PBEsol on r²SCAN geometries run on Ru (Fm-3m, #225), Cd on Ru's site at the coherent twin boundary on (111) (remark: not checked against measurements; the reference site may not be converged) finished: segregation energy at the site closest to the fault plane (negative = bound) = 0.362 eV, E_seg at the most stable site near the fault, negative for binding = -0.093 eV
hybrid DFT (HSE06) run on antiferrodistortive SrTiO₃, Tc_Ti defect, spin magnetic moments of 0 and 1 μB in charge states +3 and +2, respectively (remark: depends on the cell's size; may include a distortion of the host itself; such values missed their lab check) finished: relaxation energy in charge state +3, from the equilibrium geometry of charge state +2 = 0.90 eV, Huang–Rhys factor in charge state +3, starting from the geometry of charge state +2 = 20, energy of the effective phonon mode at charge +3, 1D configuration coordinate for the +3/+2 transition = 35 meV, relaxation energy in charge state +2, from the equilibrium geometry of charge state +3 = 0.90 eV, Huang–Rhys factor in charge state +2, starting from the geometry of charge state +3 = 20, energy of the effective phonon mode at charge +2, 1D configuration coordinate for the +3/+2 transition = 35 meV
PBE0-D3(BJ)/SMD//B3LYP-D4 with no outer waters run on the aqueous conversion of [Co(C7H3NO4)(H2O)3] (distorted octahedral, quartet, ligand bound by 2 carboxyl O and 1 ring N) to [Co(C7H3NO4)(H2O)4] (octahedral, quartet, ligand bound by 1 carboxyl O and 1 ring N), balanced by liquid water; ligand, in any protonation state: dipicolinate (remark: not checked against measurements) finished: ΔG⦵ at 25 °C = 17.6 kJ mol⁻¹
r²SCAN molecular dynamics run on H-terminated Si(100)-(2×1) (one H per dimer atom), one impact of a neutral 50 eV Ar atom, incidence at 75° to the normal, projectile path 1.61 Å from H raised 1.4 Å above the top and 0.75 Å from H raised 1.4 Å above the top, 0 K slab, depths from the highest atom of the host, negative above it (remark: one trajectory, not a mean) finished: potential energy change at 25.9 fs = -0.01 eV, potential energy change at 30.1 fs = 0.07 eV, potential energy change at 64.7 fs = 5.88 eV, potential energy change at 91.2 fs = 8.68 eV, potential energy change at 96.9 fs = 8.97 eV, potential energy change at 137.1 fs = 10.31 eV